{"compound": "Ru16PbBa7O48", "space_group": "P-31m", "method": "r2SCAN", "shear elastic modulus [GPa]": 38, "Young's modulus [GPa]": 101}
{"compound": "Ag3O", "space_group": "P-31m", "method": "r2SCAN", "ρ_calc [g/cm^3]": 9.24, "E_compound − E_competing phases [meV per atom]": -15, "atomisation energy per atom [eV/atom]": 2.98, "total DOS at the Fermi energy [per eV per atom]": 0.14}
{"compound": "Nb2Mg3O8", "space_group": "C2/m", "method": "r2SCAN", "ΔHf [eV/atom]": -2.97}
{"compound": "Ge5TeSe4", "space_group": "Cm", "method": "G0W0 with spin-orbit coupling", "computed band gap [eV]": 0.58}
{"compound": "GaZn3TlO6", "space_group": "R3m", "method": "r2SCAN", "ΔHf [eV/atom]": -1.53}
{"compound": "β-silicon nitride", "experiment": "density = 3.2 g/cm³ (ceramic, hot-pressed, >95% Si3N4); Si3N4 (hexagonal): cohesive energy = 5.93 eV per atom (atomization energy from thermochemical data at 298 K)", "method": "r2SCAN", "ρ_calc [g/cm^3]": 3.20, "E_compound − E_competing phases [meV per atom]": -498, "atomisation energy per atom [eV/atom]": 6.01}
{"compound": "Ag7K24SbF48", "space_group": "P-1", "method": "r2SCAN", "ΔHf [eV/atom]": -2.43}
{"compound": "Sc2Mo3O12 (scandium molybdate)", "space_group": "Pbcn", "method": "PBE0", "electronic band gap at the PBE0 level [eV]": 5.91}